{"compound": "ordered Sc0.75In0.25N", "space_group": "Cmmm", "method": "PET-OMat-S (machine-learned potential)", "average volume per atom [Å³/atom]": 11.9}
{"compound": "B2IrMnP2", "space_group": "P1", "system": "at 6 GPa", "method": "GGA-PBEsol", "remark": "doubtful: the cells may differ in a second way, such as a distortion that only some of them made, so their differences needn't come from the stated change", "average volume per atom [Å³/atom]": 11.0}